vdW-DF3-opt1 run on La3N2S(11-20) slab in P-3m1, No. 164, d_slab = 7.6 Å (remark: doubtful: it includes the strain energy of another functional's geometry) finished: surface energy γ = 1.3 J/m2
GAM run on VNbO4(001) slab in C2/m, No. 12, d_slab = 18.7 Å (remark: doubtful: it includes the strain energy of another functional's geometry) finished: surface energy γ = 0.4 J/m2
r2SCAN meta-GGA run on VRu2Zn(110) slab in Fm-3m, No. 225, d_slab = 4.2 Å finished: surface energy γ = 2.4 J/m2
DFT-LDA run on YSc4Ir5(101) slab in P4/mmm, No. 123, d_slab = 9.5 Å (remark: doubtful: it includes the strain energy of another functional's geometry) finished: surface energy γ = 2.7 J/m2
PET-MAD-S 1.6 (machine-learned potential) run on KLaS2(11-20) slab in R-3m, No. 166, d_slab = 10.6 Å finished: surface energy γ = 0.8 J/m2
HSE06 hybrid DFT run on Y2ZnAl(110) slab in Fm-3m, No. 225, d_slab = 10.0 Å (remark: doubtful: it includes the strain energy of another functional's geometry) finished: surface energy γ = 1.2 J/m2
HSE06 hybrid DFT run on Ag5Cu2(100) slab in C2/m, No. 12, d_slab = 4.7 Å (remark: doubtful: it includes the strain energy of another functional's geometry) finished: surface energy γ = 1.0 J/m2
r2SCAN meta-GGA run on Y4IrAg3(110) slab in P4/mmm, No. 123, d_slab = 9.9 Å finished: surface energy γ = 1.0 J/m2
r²SCAN+SOC run on Ti4AuZn in P4/mmm, (110) surface, 4.2 Å film (remark: doubtful: it includes the strain energy of another functional's geometry) finished: surface energy γ = 2.0 J/m2
MACE-MPA-0 (machine-learned potential) run on ilmenite CoTiO3(0001) slab, d_slab = 4.6 Å finished: surface energy γ = 0.9 J/m2
DFT (PBEsol) run on MnCo8(001) slab in I4/mmm, No. 139, d_slab = 5.2 Å finished: surface energy γ = 2.9 J/m2
r2SCAN meta-GGA run on Mg2MnPd3(10-10) slab in P-3m1, No. 164, d_slab = 7.6 Å (remark: not the ground state) finished: surface energy γ = 1.5 J/m2
HISS run on Sn2STe(010) slab in Pmc21, No. 26, d_slab = 9.2 Å (remark: doubtful: it includes the strain energy of another functional's geometry) finished: surface energy γ = 0.2 J/m2
PET-OMat-S (machine-learned potential) run on Pd2Ag7 in P-31m, (10-10) surface, 4.3 Å film finished: surface energy γ = 1.1 J/m2
DFT-LDA run on Ti4GaGeN2 in P-6m2, (11-20) surface, 7.5 Å film (remark: doubtful: it includes the strain energy of another functional's geometry) finished: surface energy γ = 2.4 J/m2
DFT (PBEsol) run on Ti2HfMoC4(010) slab in C2/m, No. 12, d_slab = 4.6 Å finished: surface energy γ = 3.6 J/m2